When the gas-phase ligand exchange Ta(N(CH3)2)5 + SiH2Cl2 → Ta(N(CH3)2)4Cl + SiH2ClN(CH3)2 is calculated with ωB97X-D3(BJ), the length of the reacting Ta–N bond in the first reactant is 2.02 Å, the Mayer bond order of the reacting Ta-N bond in the first reactant is 1.10, the atomic charge of Ta in the first reactant from Hirshfeld population analysis is 0.73 e, the length of the silicon–chlorine bond that reacts in the second reactant is 2.04 Å, the Si–Cl Mayer bond order in the second reactant (reacting bond) is 1.18 and the Hirshfeld charge of the silicon atom in the second reactant is 0.35 e.